DFT results

Within r2SCAN, GeBi2Se2Te2 (space group Imm2, #44) is found to have a formation energy of -0.16 eV per atom.

LaLuAl2O6 (space group I-42m, #121) was studied in PBE (remark: doubtful: it includes the strain energy of another functional's geometry), where its formation energy equals -3.20 eV per atom.

Within WC, Mo6SiAs (space group Pm-3, #200) (remark: doubtful: it includes the strain energy of another functional's geometry) is found to have a formation energy of -0.19 eV per atom.

ordered Sn0.5Ge1.5SiP4 (space group Pm, #6) was studied in LDA (remark: doubtful: it includes the strain energy of another functional's geometry), where its formation energy equals 0.17 eV per atom.

Within RPBE, InSc3O6 (space group Cm, #8) (remark: doubtful: it includes the strain energy of another functional's geometry) is found to have a formation energy of -2.80 eV per atom.

Y2Sc3N5 (space group R-3m) was studied in PET-OMAD-S (machine-learned potential), where its formation energy equals -1.96 eV per atom.

Within MACE-MPA-0 (machine-learned potential), PbAl2ZrO6 (space group P4/mmm, #123) is found to have a formation energy of -2.61 eV per atom.

Nb4Mn5Ni3 (space group P-6m2, #187) was studied in PBE, where its formation energy equals -0.16 eV per atom.

ordered Si0.5Ge0.5O2 (space group Cmmm, #65) was studied in MS2 (remark: doubtful: it includes the strain energy of another functional's geometry), where its formation energy equals -2.15 eV per atom.

Within optB86b-vdW, Ir4GeSi3 (space group Pm) (remark: doubtful: it includes the strain energy of another functional's geometry) is found to have a formation energy of -0.55 eV per atom.

Within rev-vdW-DF2, LuTaN2F2 (space group P-4m2, #115) (remark: doubtful: it includes the strain energy of another functional's geometry) is found to have a formation energy of -2.36 eV per atom.

HfCrN2 (space group P4/mmm) was studied in PBE, where its formation energy equals -1.11 eV per atom.

Within r2SCAN, Rh2CoPtAl4 (space group Cmmm) is found to have a formation energy of -0.99 eV per atom.

Within r2SCAN, Sc3Al2InN6 (space group P1, #1) (P1 ordering) is found to have a formation energy of -1.47 eV per atom.

Pb3SnRu2O9 (space group P4/mmm, #123) was studied in PBEsol, where its formation energy equals -1.11 eV per atom.

Within PBE+U, KVSiO4 (space group P6_3, #173) is found to have a formation energy of -2.75 eV per atom.

Within PET-OMat-S+D3(BJ) (machine-learned potential), AuAl5S8 (space group F-43m, #216) is found to have a formation energy of -1.04 eV per atom.

Within PBEsol, B2 thallium monochloride is found to have a formation energy of -0.96 eV per atom. As measured, it has a formation enthalpy of -49.37 kcal/mol (298 K).

SiTiN2F2 (space group Cmmm) was studied in SevenNet-l3i5 (machine-learned potential) (remark: doubtful: it includes the strain energy of another functional's geometry), where its formation energy equals -1.71 eV per atom.

Zr3Si3N8 (space group C2, #5) was studied in revPBE (remark: doubtful: it includes the strain energy of another functional's geometry), where its formation energy equals -0.94 eV per atom.

Within PBE, Zr2VRu3Si3 (space group Amm2, #38) is found to have a formation energy of -0.78 eV per atom.

TiO2 (space group Pnma) was studied in revTPSS (remark: doubtful: it includes the strain energy of another functional's geometry), where its formation energy equals -2.92 eV per atom. Measurements on TiO2 (rutile, P42/mnm) find a formation enthalpy of -942 kJ/mol (298 K).

Within PBE, La2CdGe (space group Amm2, #38) is found to have a formation energy of -0.55 eV per atom.

MoReSe4 (space group Cm, #8) was studied in LDA (remark: doubtful: it includes the strain energy of another functional's geometry), where its formation energy equals -0.44 eV per atom.